DFT results

formula & symmetry & functional & remark & formation enthalpy [eV per atom] \\
\hline
Sc2N & P63mc & MACE-MPA-0 (machine-learned potential) & - & -1.3 \\
LiBa4CuC2O10 & I-42m & hybrid DFT (HSE06) & - & -2.2 \\
Ba2CaTa2O8 & R-3m & WC & - & -3.1 \\
tetragonal Mn$_{2}$FeOsSi$_{8}$ & I4/mmm & AM05 & doubtful: it includes the strain energy of another functional's geometry & -0.4 \\
hexagonal SrAgAuAl$_{3}$ & P6$_{3}$/mmc & r2SCAN+SOC & doubtful: it includes the strain energy of another functional's geometry & -0.5 \\
hexagonal LuTaAs$_{2}$ & P6$_{3}$/mmc & DFT (r2SCAN) & - & -1.0 \\
tetragonal ZnMnP & P4/nmm & MACE-MPA-0 (machine-learned potential) & - & -0.3 \\
monoclinic K$_{2}$InCl$_{5}$ & C2 & DFT (r2SCAN) & - & -1.8 \\
monoclinic HfTi$_{3}$Ru$_{2}$Pt$_{2}$Sb$_{4}$ & C2 & DFT-PBEsol & - & -0.8 \\
rhombohedral In$_{2}$Ga$_{3}$P$_{4}$As & R3m & WC & doubtful: it includes the strain energy of another functional's geometry & -0.3 \\
orthorhombic BaAl$_{2}$Se$_{4}$ & Cccm & r2SCAN+D4 & - & -1.5 \\
tetragonal SrCa$_{4}$Mg & P4/mmm & DFT-PBEsol & - & 0.0 \\
tetragonal ordered Hf$_{0.5}$Ti$_{0.5}$Rh$_{3}$ & P4/mmm & r2SCAN+SOC & - & -0.7 \\
PbAs2Te4 & R-3m & r2SCAN+rVV10 & - & -0.1 \\
trigonal Sn$_{2}$TiTe$_{6}$ & P$\bar{3}$m1 & rVV10 & - & -0.2 \\
monoclinic KC$_{2}$O$_{2}$ & C2/m & DFT-PBEsol & - & -1.1 \\
K2SnHfTe4 & P2/m & DFT (r2SCAN) & - & -1.0 \\
hexagonal ReIn & P6/mmm & SevenNet-0 (machine-learned potential) & - & 0.4 \\
orthorhombic La$_{2}$GaSn & Amm2 & SevenNet-l3i5 (machine-learned potential) & - & -0.7 \\
Sr2YLaIr & P4/mmm & revTPSS & - & 0.1 \\
rhombohedral InAl$_{3}$AsSb$_{3}$ & R3m & DFT (LDA) & - & -0.2 \\
tetragonal KNaLiAsS$_{4}$ & I$\bar{4}$ & DFT-PBEsol & - & -0.8 \\
monoclinic Pb$_{4}$S$_{2}$SeTe & Cm & PET-OMAD-S (machine-learned potential) & - & -0.5 \\
monoclinic Cs$_{5}$HBr$_{2}$F$_{2}$ & C2/m & r2SCAN-L & - & -1.9 \\